Within r²SCAN+rVV10, XeF2 adsorbed on the bare (110) facet of Ta (coverage 0.81 per nm², reacted: split into Xe (unbound) and 2 × F (on Ta), 2 Xe-F bonds opened) is found to have a nonlocal dispersion term of the adsorption energy of -0.30 eV.